Simulation summary

FrSbO$_{3}$ (R$\bar{3}$, no. 148); HSE06+D3; theoretical E$_{g}$ (direct): 4.53 eV; crystallographic density D$_{x}$: 6.34 g/cm³
orthorhombic SrSnO3 (Pnma), neutral O vacancy, O-rich; r²SCAN; formation enthalpy: 4.7 eV
GeO2, doped with 10^15.1 cm⁻³ Al, grown at 1000 °C with anion share 1 and 10^0 bar of hydrogen, annealed at 1000 °C; HSE (33% exact exchange) defect energies in mass-action equations (remark: hydrogen from H2 or its compound with the anion, whichever gives it the lower chemical potential; an upper limit); log10 of the compensating charge concentration in cm⁻³: 12
Li3N (Pm-3m), ion: Li, by: vacancy, directions: 3; r2SCAN+rVV10 (on a learned potential's structures, which DFT didn't relax again where its forces were small, with any size correction from that potential's own relaxations); activation barrier for lithium vacancy migration in three dimensions: 0.48 eV
Gd2SnI2 (P-3m1); HSE06; E$_{g}$ (HSE06): 0.22 eV
sodium nickel oxide NaNi$_{3}$O$_{6}$ (C2/m, no. 12); r²SCAN; crystallographic density D$_{x}$: 4.27 g/cm³; signed distance to the hull of all other phases (positive above): -14 meV per atom; E$_{coh}$ per atom: 4.39 eV atom⁻¹
Ti-Pt-Al compound Ti$_{2}$Pt$_{3}$Al$_{8}$ (P4/mmm, no. 123); r²SCAN; crystallographic density D$_{x}$: 6.80 g/cm³; signed distance to the hull of all other phases (positive above): 45 meV per atom; E$_{coh}$ per atom: 5.03 eV atom⁻¹; N(E$_{F}$): 0.38 per eV per atom
CaBe2Ge2-type Pt$_{2}$LaGe$_{2}$(100); RPBE; RPBE adsorption energy of C: 2.84 eV; RPBE E$_{ad}$(CH$_{3}$): 0.92 eV; E$_{ads}$(C) − E$_{ads}$(CH$_{3}$) (RPBE): 1.92 eV